Simulation summary

BaPtSb in P-6m2, #187 | TPSS | density of states within about 0.2 eV of the Fermi energy: 0.655 states/eV per atom
ReB4 in Immm, +1.5% biaxial strain in the (010) plane | PBE | density of states within about 0.2 eV of the Fermi energy: 0.217 states/eV per atom | E$_{strained}$ − E$_{unstrained}$: 7.821 meV atom⁻¹ | average in-plane stress (tensile positive): 10.23 GPa
CeTi$_{2}$Ga$_{2}$Sb in P4mm, #99, pressure: 2 GPa | PBE (remark: doubtful) | density of states within about 0.2 eV of the Fermi energy: 1.643 states/eV per atom
Sr$_{2}$NbTiO$_{6}$ in P4/mmm, #123 | PBEsol | density of states within about 0.2 eV of the Fermi energy: 0.188 states/eV per atom
Li2O3 in Pn-3m | r2SCAN+D3(BJ) (remark: doubtful) | density of states within about 0.2 eV of the Fermi energy: 0.374 states/eV per atom
WPt$_{2}$S$_{6}$, isolated sheet | PBE | density of states within about 0.2 eV of the Fermi energy: 0.617 states/eV per atom
NaCl-type scandium monophosphide | PBE | density of states within about 0.2 eV of the Fermi energy: 0.127 states/eV per atom | G$_{VRH}$: 63.45 GPa | polycrystalline Young's modulus (Hill): 156.4 GPa | single-crystal elastic constant C11: 219.0 GPa | single-crystal elastic constant C12: 36.88 GPa | single-crystal elastic constant C44: 49.65 GPa
calcite-type vanadium(III) borate in R-3c, #167, non-spin-polarized | optB86b-vdW | density of states within about 0.2 eV of the Fermi energy: 1.440 states/eV per atom
CdCuO2 in P4mm, on the lattice of CdSnO2 | PBE+D3(BJ) (remark: doubtful) | density of states within about 0.2 eV of the Fermi energy: 0.259 states/eV per atom
westerveldite (iron monoarsenide), pressure: 10 GPa | LDA (remark: doubtful) | density of states within about 0.2 eV of the Fermi energy: 0.459 states/eV per atom
In$_{2}$PCl in R-3m, #166 | r²SCAN | density of states within about 0.2 eV of the Fermi energy: 0.354 states/eV per atom | mean Fermi velocity ⟨v$_{F}$⟩: 5.909 10⁵ m/s
Ba2TiVO6 in P4/mmm | PBEsol | density of states within about 0.2 eV of the Fermi energy: 0.260 states/eV per atom | degree of spin polarisation around E$_{F}$: 37.80 % | highest spin magnetic moment among all atomic sites: 0.518 Bohr magnetons
inverse Heusler Fe$_{2}$NiSi, pressure: 5 GPa | MS2 | density of states within about 0.2 eV of the Fermi energy: 0.530 states/eV per atom | mean Fermi velocity ⟨v$_{F}$⟩: 4.375 10⁵ m/s | degree of spin polarisation around E$_{F}$: -24.66 % | highest spin magnetic moment among all atomic sites: 2.613 Bohr magnetons
CsFe2SiAs in I4mm | PBE | density of states within about 0.2 eV of the Fermi energy: 0.757 states/eV per atom | degree of spin polarisation around E$_{F}$: -64.32 % | highest spin magnetic moment among all atomic sites: 1.349 Bohr magnetons
CoAuNi2Si4 in Pm, -3% biaxial strain in the (001) plane | LDA | density of states within about 0.2 eV of the Fermi energy: 0.334 states/eV per atom
BiTaS$_{2}$ in R-3m, #166 | PBE | density of states within about 0.2 eV of the Fermi energy: 0.647 states/eV per atom | mean Fermi velocity ⟨v$_{F}$⟩: 4.267 10⁵ m/s
hcp elemental silver, initial structure: hcp | SCAN | density of states within about 0.2 eV of the Fermi energy: 0.277 states/eV per atom | ΔE relative to P63/mmc: 1.69 meV atom⁻¹
MoVS$_{4}$ in P-6m2, #187, -1% strain applied along the [1-100] axis | PBEsol | density of states within about 0.2 eV of the Fermi energy: 0.346 states/eV per atom | degree of spin polarisation around E$_{F}$: -30.46 % | highest spin magnetic moment among all atomic sites: 0.685 Bohr magnetons
GeSiCSn in P3m1, #156 | r²SCAN | density of states within about 0.2 eV of the Fermi energy: 0.405 states/eV per atom | mean Fermi velocity ⟨v$_{F}$⟩: 7.928 10⁵ m/s
scandium in Fm-3m, #225 | PBEsol | density of states within about 0.2 eV of the Fermi energy: 1.840 states/eV per atom | mean Fermi velocity ⟨v$_{F}$⟩: 2.679 10⁵ m/s | G$_{VRH}$: 25.09 GPa | polycrystalline Young's modulus (Hill): 65.19 GPa | single-crystal elastic constant C11: 74.17 GPa | single-crystal elastic constant C12: 44.04 GPa; vs experiment: Sc (α, hcp, P63/mmc): shear modulus 29.4 GPa (300 K), Young's modulus 75.2 GPa (300 K)
MoCoNiSi$_{6}$ in I4mm, #107 | PBE | density of states within about 0.2 eV of the Fermi energy: 0.320 states/eV per atom
Cd$_{3}$SnTe$_{4}$ in Pm-3m, #221 | LDA | density of states within about 0.2 eV of the Fermi energy: 0.217 states/eV per atom
ordered Hf$_{0.5}$Ti$_{0.5}$Si$_{2}$ in Amm2, #38, +0.75% strain applied along the [100] axis | LDA (VWN) | density of states within about 0.2 eV of the Fermi energy: 0.240 states/eV per atom
PbZr$_{3}$C$_{2}$Ge$_{2}$ in Cmm2, #35 | TPSS | density of states within about 0.2 eV of the Fermi energy: 0.549 states/eV per atom